DFT results

SevenNet-0 (machine-learned potential) run on Pt2Pd2AlZn3 (Fmm2) (remark: doubtful: it relaxed to a cell whose proportions differ from the given one's by over 8%) finished: formation enthalpy = -0.67 eV per atom
MACE-MPA-0+D3(BJ) (machine-learned potential) run on Zr3S4Se2 (C2/m), sheet, 2 layers finished: cleavage energy Ecl = 0.42 J/m2
r²SCAN run on ZnK4AsP (R3m) finished: ΔH_mix relative to K4ZnAs2 (R-3m) and K4ZnP2 (R-3m) = 0.792 meV/atom
PBEsol run on LiH (I4/mmm), under -1% of biaxial strain in the (001) plane finished: cell parameter a = 2.781 Å, lattice parameter c = 3.982 Å